Calculations on bond scission in SiH3N(CH3)2* to give N(CH3)2* and SiH3* on Si-terminated CoSi2(111) with a pre-existing Cl adlayer of 9.0 atoms per nm² (surface cell area 1.12 nm²) with harmonic transition-state theory on RPBE//rev-vdW-DF2 (remark: the surface itself rearranges; the layer rearranges into a higher form than its reference, and a lower one may exist; may include a further rebuilding of the surface; a lower path may have been missed; no saddle, and the path may rise further; may be too fast, as any rise to the separated fragments isn't counted; the reactant is unbound in this method, so this means little) yield a log10 of the forward rate coefficient in s⁻¹ at 200 °C of -18.3, a log10 of the forward rate coefficient in s⁻¹ at 300 °C of -12.9 and a log10 of the forward rate coefficient in s⁻¹ at 400 °C of -9.0.